First-principles data

[r²SCAN] CaAg3In2 (P63/mmc): spectral reflectance R(λ) at 450 nm = 73 %, spectral reflectance R(λ) at 550 nm = 71 %, spectral reflectance R(λ) at 633 nm = 66 %, spectral reflectance R(λ) at 650 nm = 66 %
[r²SCAN] Ca1 Ga1 Ir2 Ti1 (I-4m2): spectral reflectance R(λ) at 450 nm = 53 %, spectral reflectance R(λ) at 550 nm = 48 %, spectral reflectance R(λ) at 633 nm = 47 %, spectral reflectance R(λ) at 650 nm = 49 %